Relaxed structures from a DFT study of these cases:
- the sublimation Zn2(C9H20N3)2(hmds)2(s) → Zn2(C9H20N3)2(hmds)2(g) (C9H20N3 has SMILES CCN(CC)C(=[N-])N(CC)CC); molecular crystal
- the sublimation 1/2 Zn2(C9H20N3)2(hmds)2(s) → ZnC15H38N4Si2(g) (C9H20N3 has SMILES CCN(CC)C(=[N-])N(CC)CC); molecular crystal
- solid Zn2(C9H20N3)2(hmds)2 (C9H20N3 has SMILES CCN(CC)C(=[N-])N(CC)CC); molecular crystal
- gaseous Zn2(C9H20N3)2(hmds)2 (C9H20N3 has SMILES CCN(CC)C(=[N-])N(CC)CC)
- gaseous ZnC15H38N4Si2, the monomer of Zn2(C9H20N3)2(hmds)2 (C9H20N3 has SMILES CCN(CC)C(=[N-])N(CC)CC)

They can include metastable forms, forms that only their symmetry keeps from distorting, and reference structures, such as a clean host or a free molecule. Many lattices were held, and may come from another functional.

The crystal (ZnC15H38N4Si2), relaxed in rev-vdW-DF2 with the lattice free:
{"group": "P-1", "cell": {"a": 8.894, "b": 12.486, "c": 21.31, "alpha": 90.01, "beta": 95.88, "gamma": 110.67}, "sites": [["C", "2i", 0.0246, 0.4426, 0.3272], ["C", "2i", 0.0494, 0.5743, 0.1522], ["C", "2i", 0.0809, 0.4837, 0.6781], ["C", "2i", 0.0925, 0.3626, 0.5479], ["C", "2i", 0.1208, 0.9236, 0.7166], ["C", "2i", 0.1423, 0.8628, 0.5807], ["C", "2i", 0.159, 0.2342, 0.1765], ["C", "2i", 0.171, 0.6606, 0.9022], ["C", "2i", 0.194, 0.1316, 0.9905], ["C", "2i", 0.1946, 0.443, 0.9613], ["C", "2i", 0.2121, 0.9584, 0.2936], ["C", "2i", 0.2199, 0.2684, 0.7925], ["C", "2i", 0.2265, 0.4204, 0.6009], ["C", "2i", 0.2281, 0.9271, 0.1057], ["C", "2i", 0.2316, 0.1122, 0.621], ["C", "2i", 0.2453, 0.8619, 0.0478], ["C", "2i", 0.2687, 0.2647, 0.1238], ["C", "2i", 0.3038, 0.2957, 0.368], ["C", "2i", 0.3167, 0.6524, 0.5275], ["C", "2i", 0.3289, 0.6227, 0.6432], ["C", "2i", 0.3383, 0.9146, 0.4255], ["C", "2i", 0.3464, 0.1712, 0.0375], ["C", "2i", 0.3511, 0.0015, 0.8753], ["C", "2i", 0.3557, 0.7717, 0.3118], ["C", "2i", 0.3758, 0.602, 0.4739], ["C", "2i", 0.4031, 0.1247, 0.148], ["C", "2i", 0.4291, 0.2537, 0.4032], ["C", "2i", 0.4788, 0.541, 0.2454], ["C", "2i", 0.4913, 0.6189, 0.1106], ["C", "2i", 0.4984, 0.0367, 0.8385], ["H", "2i", 0.0049, 0.3939, 0.6654], ["H", "2i", 0.0094, 0.0985, 0.2973], ["H", "2i", 0.0193, 0.8621, 0.5656], ["H", "2i", 0.0273, 0.6672, 0.4346], ["H", "2i", 0.0456, 0.6468, 0.6884], ["H", "2i", 0.0465, 0.1622, 0.1611], ["H", "2i", 0.06, 0.6607, 0.1687], ["H", "2i", 0.0731, 0.6589, 0.9306], ["H", "2i", 0.0761, 0.4428, 0.3765], ["H", "2i", 0.0867, 0.5318, 0.1931], ["H", "2i", 0.0898, 0.4204, 0.5092], ["H", "2i", 0.0913, 0.8973, 0.3011], ["H", "2i", 0.1045, 0.1015, 0.6055], ["H", "2i", 0.1082, 0.449, 0.9936], ["H", "2i", 0.1083, 0.1721, 0.0022], ["H", "2i", 0.1101, 0.2868, 0.5282], ["H", "2i", 0.1255, 0.4758, 0.298], ["H", "2i", 0.1264, 0.3079, 0.1896], ["H", "2i", 0.1275, 0.7969, 0.0305], ["H", "2i", 0.1316, 0.7753, 0.5941], ["H", "2i", 0.1321, 0.0381, 0.9903], ["H", "2i", 0.1348, 0.4849, 0.7273], ["H", "2i", 0.1372, 0.847, 0.7377], ["H", "2i", 0.1373, 0.5844, 0.1176], ["H", "2i", 0.1404, 0.2769, 0.7511], ["H", "2i", 0.1422, 0.232, 0.8302], ["H", "2i", 0.1444, 0.973, 0.0938], ["H", "2i", 0.156, 0.7056, 0.8587], ["H", "2i", 0.1567, 0.9913, 0.7542], ["H", "2i", 0.1754, 0.3515, 0.954], ["H", "2i", 0.1755, 0.8643, 0.1416], ["H", "2i", 0.1824, 0.2295, 0.3655], ["H", "2i", 0.1895, 0.6022, 0.5322], ["H", "2i", 0.2042, 0.2877, 0.082], ["H", "2i", 0.2113, 0.8836, 0.5395], ["H", "2i", 0.2153, 0.0442, 0.3081], ["H", "2i", 0.2182, 0.2092, 0.2189], ["H", "2i", 0.2214, 0.9586, 0.2423], ["H", "2i", 0.2216, 0.8478, 0.4326], ["H", "2i", 0.224, 0.1549, 0.9423], ["H", "2i", 0.2311, 0.7112, 0.3134], ["H", "2i", 0.2322, 0.3556, 0.6357], ["H", "2i", 0.2634, 0.0406, 0.8562], ["H", "2i", 0.2734, 0.205, 0.7797], ["H", "2i", 0.2766, 0.179, 0.6591], ["H", "2i", 0.287, 0.7127, 0.9289], ["H", "2i", 0.2885, 0.9192, 0.0091], ["H", "2i", 0.29, 0.9078, 0.8725], ["H", "2i", 0.3009, 0.3725, 0.3925], ["H", "2i", 0.3019, 0.1437, 0.5807], ["H", "2i", 0.3043, 0.6042, 0.4288], ["H", "2i", 0.3178, 0.4857, 0.9851], ["H", "2i", 0.322, 0.74, 0.5159], ["H", "2i", 0.3296, 0.816, 0.059], ["H", "2i", 0.3321, 0.3183, 0.3196], ["H", "2i", 0.3353, 0.9972, 0.4425], ["H", "2i", 0.3449, 0.4532, 0.5826], ["H", "2i", 0.3653, 0.5127, 0.4818], ["H", "2i", 0.378, 0.3417, 0.1368], ["H", "2i", 0.3807, 0.4584, 0.2318], ["H", "2i", 0.3826, 0.7725, 0.2624], ["H", "2i", 0.3864, 0.5415, 0.0949], ["H", "2i", 0.3878, 0.0292, 0.9253], ["H", "2i", 0.396, 0.2306, 0.4511], ["H", "2i", 0.4198, 0.1177, 0.0319], ["H", "2i", 0.4207, 0.6034, 0.254], ["H", "2i", 0.4227, 0.2602, 0.0278], ["H", "2i", 0.4306, 0.1744, 0.3804], ["H", "2i", 0.4342, 0.8968, 0.4559], ["H", "2i", 0.4377, 0.7374, 0.3403], ["H", "2i", 0.4383, 0.3529, 0.9298], ["H", "2i", 0.4424, 0.8693, 0.1592], ["H", "2i", 0.4446, 0.6865, 0.1228], ["H", "2i", 0.4566, 0.4699, 0.7095], ["H", "2i", 0.4623, 0.0116, 0.7881], ["H", "2i", 0.4967, 0.3483, 0.5318], ["N", "2i", 0.2055, 0.5161, 0.6345], ["N", "2i", 0.3077, 0.5159, 0.8348], ["N", "2i", 0.3125, 0.1683, 0.1038], ["N", "2i", 0.3663, 0.6832, 0.6959], ["N", "2i", 0.3808, 0.0108, 0.1351], ["N", "2i", 0.4093, 0.658, 0.5894], ["N", "2i", 0.4385, 0.9788, 0.6714], ["N", "2i", 0.4968, 0.1849, 0.196], ["Si", "2i", 0.1634, 0.5106, 0.884], ["Si", "2i", 0.2438, 0.9708, 0.6479], ["Si", "2i", 0.3776, 0.9203, 0.3399], ["Si", "2i", 0.3834, 0.4104, 0.8189], ["Zn", "2i", 0.3857, 0.6497, 0.7869], ["Zn", "2i", 0.4483, 0.8485, 0.7158]]}

A free molecule (30 C, 76 H, 8 N, 4 Si and 2 Zn atoms), relaxed in rev-vdW-DF2:
120
pbc="F F F"
H 3.134 1.037 5.24
H 4.795 0.4 5.145
H 3.416 -0.718 5.196
H -0.197 -1.066 2.788
H 0.308 -2.627 3.489
H 0.53 -1.115 4.413
H 3.998 3.133 3.859
H 2.827 4.175 4.707
H 3.258 4.515 3.019
H 3.831 2.867 -0.07
H 2.585 3.541 -1.158
H 2.571 1.806 -0.753
H -0.019 0.364 -3.482
H -0.805 -0.326 -4.925
H 0.953 -0.524 -4.679
H -3.594 -2.103 -4.741
H -3.541 -3.885 -4.724
H -2.126 -2.96 -5.266
H -3.811 -2.432 0.728
H -3.725 -1.15 1.968
H -2.253 -1.654 1.097
H -5.252 -2.052 -2.899
H -5.964 -0.515 -3.456
H -5.982 -0.927 -1.731
H 4.058 1.236 2.879
H 4.423 -0.493 2.884
H 2.008 -1.889 1.803
H 2.692 -1.92 3.426
H 1.731 2.016 4.018
H 0.978 3.427 3.268
H 2.1 4.125 1.213
H 0.806 3.128 0.547
H -0.245 -2.642 -4.116
H 0.535 -1.984 -2.681
H -1.845 -3.899 -2.933
H -3.266 -2.99 -2.386
H -3.186 0.56 0.212
H -4.711 -0.259 -0.121
H -4.213 0.799 -2.303
H -3.46 -0.344 -3.426
H 3.016 -1.295 -3.581
H 4.442 -0.44 -2.941
H 2.816 -0.005 -2.373
H 4.098 -0.439 0.465
H 5.609 -1.042 -0.259
H 4.736 -2.037 0.937
H 4.745 -4.393 -1.247
H 5.609 -3.234 -2.28
H 4.131 -4.021 -2.877
H 3.468 -5.205 0.62
H 2.003 -6.086 1.111
H 2.393 -4.516 1.857
H -0.769 -5.037 0.435
H -1.023 -3.564 -0.531
H -0.418 -3.446 1.139
H 0.818 -4.809 -2.777
H 0.861 -6.252 -1.731
H 2.377 -5.535 -2.323
H -0.215 2.579 -2.353
H -1.378 3.459 -3.364
H -1.82 1.878 -2.675
H -1.385 5.944 0.047
H -1.178 5.954 -1.72
H 0.043 5.179 -0.681
H -4.406 3.22 -1.336
H -3.885 4.655 -2.259
H -4.206 4.785 -0.517
H -0.816 4.822 2.653
H -2.403 5.468 2.187
H -2.188 4.732 3.79
H -2.092 0.618 2.874
H -2.104 1.785 4.21
H -0.64 1.585 3.219
H -4.759 3.653 1.507
H -4.625 2.992 3.152
H -4.65 1.896 1.748
C 1.782 0.843 1.785
C -1.829 -1.024 -1.654
N 0.991 0.422 0.841
N -0.888 -0.521 -0.912
N 2.396 -0.006 2.699
N 2.09 2.201 1.97
N -1.585 -1.826 -2.764
N -3.198 -0.817 -1.412
N 2.036 -2.613 -0.754
N -1.774 2.7 0.436
Zn 0.879 -1.162 -0.321
Zn -0.734 1.123 0.169
C 3.761 0.249 4.798
C 0.567 -1.559 3.406
C 3.067 3.706 3.74
C 2.769 2.811 -0.354
C -0.022 -0.494 -4.169
C -2.952 -2.973 -4.539
C -3.332 -1.476 0.992
C -5.381 -0.989 -2.651
C 3.72 0.269 3.27
C 1.955 -1.402 2.793
C 1.906 2.82 3.291
C 1.872 3.114 0.841
C -0.269 -1.795 -3.412
C -2.433 -2.974 -3.101
C -3.622 -0.418 -0.067
C -4.037 -0.281 -2.494
C 3.456 -0.854 -2.672
C 4.607 -1.343 0.089
C 4.607 -3.586 -1.984
C 2.412 -5.082 0.91
C -0.358 -4.038 0.209
C 1.367 -5.297 -1.954
C -1.287 2.82 -2.469
C -1.039 5.346 -0.81
C -3.784 4.129 -1.295
C -1.902 4.649 2.728
C -1.74 1.618 3.182
C -4.279 2.869 2.112
Si 3.604 -2.143 -1.297
Si 1.417 -4.187 -0.426
Si -1.974 3.708 -0.95
Si -2.392 2.963 2.025

A free molecule (30 C, 76 H, 8 N, 4 Si and 2 Zn atoms), relaxed in rev-vdW-DF2:
120
pbc="F F F"
H 4.2 3.458 -2.98
H 5.54 2.436 -3.559
H 5.318 2.705 -1.818
H 1.877 2.2 0.797
H 3.418 2.05 1.683
H 3.27 3.211 0.334
H 2.831 2.691 -5.059
H 1.984 4.258 -5.111
H 1.148 2.78 -5.627
H 0.815 -0.536 -4.801
H -0.926 -0.798 -4.494
H 0.254 -1.043 -3.186
H -2.353 -2.397 -0.138
H -3.291 -3.521 0.881
H -2.093 -4.151 -0.287
H -3.079 -3.098 4.666
H -1.703 -3.798 5.556
H -2.183 -4.476 3.988
H -0.344 1.585 4.299
H -0.368 2.948 3.146
H 0.301 1.37 2.652
H -2.538 -0.732 5.613
H -4.282 -0.373 5.552
H -3.098 0.932 5.333
H 3.369 1.153 -3.66
H 4.546 0.413 -2.568
H 3.189 0.124 0.091
H 4.533 1.165 -0.37
H 2.09 3.401 -2.744
H 0.432 3.586 -3.329
H -0.376 1.641 -4.551
H -0.995 1.181 -2.964
H -1.204 -4.231 2.049
H -0.217 -3.167 1.045
H -0.097 -3.037 3.86
H -1.018 -1.645 4.441
H -2.047 1.748 1.717
H -2.642 1.934 3.364
H -4.173 0.199 3.16
H -3.542 -1.437 3.385
H 4.486 -4.723 -0.072
H 3.687 -5.476 -1.468
H 2.945 -5.589 0.144
H 0.364 -4.575 -1.063
H 1.072 -4.332 -2.68
H 0.237 -2.993 -1.865
H 2.932 -1.462 -2.496
H 3.705 -2.95 -3.096
H 4.47 -2.014 -1.784
H 5.385 -2.904 1.225
H 5.412 -2.152 2.836
H 5.109 -1.155 1.39
H 2.854 -1.054 4.113
H 1.286 -1.118 3.278
H 2.571 -0.043 2.682
H 3.224 -3.991 3.985
H 3.317 -4.89 2.453
H 1.744 -4.315 3.044
H -5.574 2.94 -1.65
H -6.146 1.447 -2.424
H -4.878 2.421 -3.205
H -4.035 -0.346 0.749
H -5.653 -0.242 0.012
H -5.004 1.138 0.938
H -3.212 -0.092 -3.445
H -4.389 -1.104 -2.572
H -2.698 -1.041 -2.032
H -1.908 4.046 -3.304
H -3.58 4.46 -2.868
H -2.257 5.575 -2.455
H -0.392 3.614 0.768
H -0.387 5.097 -0.206
H 0.213 3.576 -0.903
H -4.556 4.262 0.087
H -3.353 5.526 0.424
H -3.36 4.023 1.38
C 1.548 1.095 -1.869
C -1.425 -0.892 2.065
N 0.776 0.473 -1.026
N -0.8 -0.512 0.988
N 2.903 1.317 -1.637
N 1.09 1.603 -3.092
N -1.471 -2.227 2.49
N -2.106 -0.01 2.899
N 2.233 -2.405 0.514
N -2.522 1.931 -0.971
Zn 0.954 -1.019 0.252
Zn -1.057 0.851 -0.414
C 4.783 2.549 -2.768
C 2.971 2.212 0.689
C 1.863 3.185 -4.895
C 0.011 -0.419 -4.058
C -2.304 -3.339 0.426
C -2.078 -3.538 4.554
C -0.488 1.857 3.242
C -3.304 -0.126 5.109
C 3.902 1.301 -2.712
C 3.436 1.133 -0.284
C 1.363 2.999 -3.463
C -0.144 1.043 -3.656
C -1.22 -3.278 1.497
C -1.106 -2.579 3.869
C -1.872 1.43 2.76
C -3.34 -0.38 3.602
C 3.505 -4.924 -0.531
C 0.906 -3.856 -1.699
C 3.503 -2.354 -2.19
C 4.908 -2.135 1.855
C 2.374 -1.036 3.12
C 2.812 -4.055 2.963
C -5.251 2.063 -2.233
C -4.737 0.331 0.235
C -3.523 -0.433 -2.445
C -2.535 4.509 -2.524
C -0.56 4.008 -0.249
C -3.505 4.435 0.367
Si 2.541 -3.343 -0.9
Si 3.048 -2.428 2.03
Si -3.95 1.034 -1.331
Si -2.311 3.637 -0.863

A free molecule (15 C, 38 H, 4 N, 2 Si and 1 Zn atoms), relaxed in rev-vdW-DF2:
60
pbc="F F F"
H -2.259 -4.059 2.364
H -1.237 -5.137 1.376
H -2.466 -4.12 0.598
H -2.461 0.698 0.593
H -3.283 0.069 -0.859
H -3.723 -0.547 0.76
H -0.468 -3.572 4.284
H -1.71 -3.201 5.51
H -0.097 -2.46 5.622
H 2.201 -1.582 4.224
H 2.729 0.109 4.446
H 2.341 -0.491 2.814
H 0.047 -3.105 2.085
H -0.101 -3.196 0.322
H -1.058 -1.011 -0.746
H -2.314 -2.208 -0.424
H -2.162 -1.931 3.377
H -1.849 -0.847 4.748
H 0.32 -0.172 5.113
H 0.487 0.937 3.726
H 2.964 -0.82 -1.697
H 2.499 -1.795 -3.111
H 1.385 -1.645 -1.74
H -0.837 -0.649 -3.675
H 0.297 -0.872 -5.031
H -0.525 0.691 -4.802
H 2.286 2.13 -4.773
H 3.027 0.535 -5.018
H 3.542 1.555 -3.651
H 0.109 3.299 -4.588
H -0.708 4.65 -3.775
H -1.431 3.022 -3.74
H -0.857 4.823 -0.703
H -0.162 3.558 0.328
H -1.609 3.213 -0.654
H 2.578 4.083 -1.128
H 1.787 5.326 -2.13
H 2.687 3.998 -2.901
N 0.144 0.31 1.411
Zn 0.419 0.779 -0.301
C -0.449 -0.701 1.935
N -1.252 -1.689 1.269
N -0.333 -0.949 3.301
N 0.798 1.516 -1.935
C -1.722 -4.149 1.408
C -2.887 -0.204 0.131
C -0.883 -2.775 4.919
C 2.056 -0.548 3.874
C -0.678 -3.046 1.261
C -1.843 -1.307 -0.002
C -1.386 -1.601 4.079
C 0.605 -0.11 4.052
C 2.119 -1.093 -2.351
C -0.054 -0.153 -4.273
C 2.672 1.241 -4.25
C -0.479 3.574 -3.697
C -0.642 3.743 -0.649
C 2.018 4.25 -2.063
Si 1.359 0.429 -3.168
Si 0.447 3.211 -2.095

A free molecule (15 C, 38 H, 4 N, 2 Si and 1 Zn atoms), relaxed in rev-vdW-DF2:
60
pbc="F F F"
H -2.112 -4.878 -1.022
H -3.809 -4.697 -0.511
H -2.538 -3.693 0.239
H 0.549 -2.805 -4.454
H -0.979 -1.901 -4.642
H 0.274 -1.325 -3.503
H -2.325 2.138 -1.59
H -3.179 1.842 -3.121
H -1.613 1.048 -2.811
H -3.079 -1.227 1.919
H -1.96 -0.039 2.65
H -1.326 -1.367 1.642
H -3.456 -3.519 -2.707
H -3.868 -2.372 -1.42
H -0.051 -3.391 -2.104
H -1.319 -3.943 -3.232
H -4.239 0.498 -1.271
H -3.537 -0.545 -2.522
H -3.168 0.895 0.642
H -1.414 0.92 0.446
H 1.917 2.597 -1.826
H 1.137 4.121 -1.335
H 0.218 2.605 -1.29
H -0.454 3.166 1.703
H 0.462 4.691 1.604
H 0.84 3.502 2.874
H 3.852 3.511 1.914
H 3.382 4.691 0.673
H 4.214 3.188 0.201
H 3.014 2.182 3.841
H 3.213 0.618 4.658
H 1.586 1.183 4.199
H 2.76 -2.04 3.162
H 2.219 -2.067 1.473
H 1.115 -1.505 2.755
H 5.085 1.179 1.676
H 4.783 -0.347 0.815
H 5.208 -0.369 2.546
N -0.184 -1.235 -0.888
Zn 0.741 0.006 0.028
C -1.43 -1.332 -1.178
N -1.875 -2.311 -2.077
N -2.508 -0.529 -0.696
N 1.891 1.07 0.978
C -2.874 -4.149 -0.705
C -0.213 -2.218 -3.918
C -2.558 1.37 -2.344
C -2.154 -0.652 1.756
C -3.094 -3.069 -1.767
C -0.836 -3.051 -2.802
C -3.289 0.174 -1.73
C -2.294 0.235 0.522
C 1.214 3.045 -1.105
C 0.548 3.613 1.818
C 3.464 3.613 0.887
C 2.64 1.146 3.878
C 2.164 -1.492 2.413
C 4.64 0.177 1.774
Si 1.79 2.776 0.671
Si 2.812 0.269 2.217
